{"formula": "Gd3Ga2", "sg": "I4/mcm", "xc": "r2SCAN", "gadolinium 5d occupation number per atom": 2.0, "Gd 5d-band center vs. EF (occupied states) [eV]": -1.51, "gadolinium 4f occupation number per atom": 7.0, "Gd 4f-band center vs. EF (occupied states) [eV]": -5.33, "gallium 4s occupation number per atom": 1.2, "Ga 4s-band center vs. EF (occupied states) [eV]": -5.90}
{"formula": "BaAsSe2", "sg": "C2", "xc": "r2SCAN+rVV10", "barium 5p occupation number per atom": 6.0, "centre of gravity of the occupied Ba 5p states with respect to the top of the valence band [eV]": -12.69, "arsenic 4s occupation number per atom": 1.8, "centre of gravity of the occupied As 4s states with respect to the top of the valence band [eV]": -10.32, "arsenic 4p occupation number per atom": 3.1, "selenium 4p occupation number per atom": 4.8}
{"formula": "La6AuN", "sg": "R-3", "xc": "r2SCAN", "nitrogen 2p occupation number per atom": 3.9, "N 2p-band center vs. EF (occupied states) [eV]": -3.34}
{"formula": "Pd5Zn3", "sg": "Pbam", "xc": "r2SCAN", "palladium 4d occupation number per atom": 9.5, "Pd 4d-band center vs. EF (occupied states) [eV]": -2.72, "zinc 3d occupation number per atom": 10, "Zn 3d-band center vs. EF (occupied states) [eV]": -7.08}
{"formula": "CsGdZnPo3", "sg": "Cmcm", "xc": "r2SCAN+rVV10", "zinc 3d occupation number per atom": 10, "centre of gravity of the occupied Zn 3d states with respect to the top of the valence band [eV]": -7.10, "polonium 6p occupation number per atom": 4.8, "centre of gravity of the occupied Po 6p states with respect to the top of the valence band [eV]": -1.91}
{"formula": "MoFe3Ir12", "sg": "P4/mmm", "xc": "r2SCAN", "molybdenum 4d occupation number per atom": 5.1, "Mo 4d-band center vs. EF (occupied states) [eV]": -3.80, "iron 3d occupation number per atom": 6.5, "Fe 3d-band center vs. EF (occupied states) [eV]": -3.60, "iridium 5d occupation number per atom": 7.9, "Ir 5d-band center vs. EF (occupied states) [eV]": -3.54}
{"formula": "La3Rh2PdSn3", "sg": "P-62m", "xc": "r2SCAN", "lanthanum 5d occupation number per atom": 2.2, "La 5d-band center vs. EF (occupied states) [eV]": -2.29, "lanthanum 4f occupation number per atom": 0.2, "La 4f-band center vs. EF (occupied states) [eV]": -1.57, "rhodium 4d occupation number per atom": 8.4, "Rh 4d-band center vs. EF (occupied states) [eV]": -2.11}
{"formula": "ordered TiTa2.5Nb0.5", "sg": "I4/mmm", "xc": "r2SCAN", "titanium 3d occupation number per atom": 2.8, "Ti 3d-band center vs. EF (occupied states) [eV]": -1.29, "tantalum 5d occupation number per atom": 4.1, "Ta 5d-band center vs. EF (occupied states) [eV]": -1.66, "niobium 4d occupation number per atom": 4.4, "Nb 4d-band center vs. EF (occupied states) [eV]": -1.72}
{"formula": "RhPtAu2Bi6", "sg": "P21/c", "xc": "r2SCAN+rVV10", "bismuth 6s occupation number per atom": 1.9, "Bi 6s-band center vs. EF (occupied states) [eV]": -11.04, "bismuth 6p occupation number per atom": 3.1, "Bi 6p-band center vs. EF (occupied states) [eV]": -3.26}
{"formula": "BaLaSi", "sg": "Pnma", "xc": "r2SCAN", "silicon 3p occupation number per atom": 3.4, "Si 3p-band center vs. EF (occupied states) [eV]": -1.68}
{"formula": "BaMg2Ag2Sn2", "sg": "R-3m", "xc": "r2SCAN", "tin 5p occupation number per atom": 4.0, "Sn 5p-band center vs. EF (occupied states) [eV]": -2.25}
{"formula": "Gd2CuSi3", "sg": "Fmmm", "xc": "r2SCAN", "silicon 3p occupation number per atom": 3.0, "Si 3p-band center vs. EF (occupied states) [eV]": -3.60}
{"formula": "FrK2At3", "sg": "P-3m1", "xc": "r2SCAN+rVV10", "potassium 3p occupation number per atom": 6.0, "centre of gravity of the occupied K 3p states with respect to the top of the valence band [eV]": -12.64, "astatine 6p occupation number per atom": 5.7, "centre of gravity of the occupied At 6p states with respect to the top of the valence band [eV]": -0.56}
{"formula": "SrMnC", "sg": "P4/nmm", "xc": "r2SCAN+rVV10", "manganese 3d occupation number per atom": 5.8, "Mn 3d-band center vs. EF (occupied states) [eV]": -2.93, "carbon 2p occupation number per atom": 3.6, "C 2p-band center vs. EF (occupied states) [eV]": -4.02}
{"formula": "orthorhombic samarium monoaluminate", "xc": "r2SCAN", "samarium 5d occupation number per atom": 1.2, "centre of gravity of the occupied Sm 5d states with respect to the top of the valence band [eV]": -2.58, "aluminum 3p occupation number per atom": 0.6, "centre of gravity of the occupied Al 3p states with respect to the top of the valence band [eV]": -3.79, "oxygen 2p occupation number per atom": 5.0, "centre of gravity of the occupied O 2p states with respect to the top of the valence band [eV]": -2.11}
{"formula": "La2CuGaAl6", "sg": "P4mm", "xc": "r2SCAN", "gallium 4s occupation number per atom": 1.0, "Ga 4s-band center vs. EF (occupied states) [eV]": -7.43, "gallium 4p occupation number per atom": 2.3, "Ga 4p-band center vs. EF (occupied states) [eV]": -3.39, "aluminum 3p occupation number per atom": 2.1, "Al 3p-band center vs. EF (occupied states) [eV]": -3.37}